formula	symmetry	functional	result
ReTiS2Te2	No. 187	PBE+D3(BJ)	D_calc 7.646 g cm⁻³; mean nearest-neighbor separation 2.575 angstrom; a-axis length 3.369 angstrom; unit cell dimension c 12.22 angstrom; Ti-site bond length averaged over the 6 nearest neighbours 2.445 angstrom
ReW2O9	No. 65	DFT (PBE)	D_calc 6.923 g cm⁻³; mean nearest-neighbor separation 1.901 angstrom; a-axis length 5.406 angstrom; cell length b 16.21 angstrom; unit cell dimension c 3.820 angstrom; Re-site bond length averaged over the 6 nearest neighbours 1.896 angstrom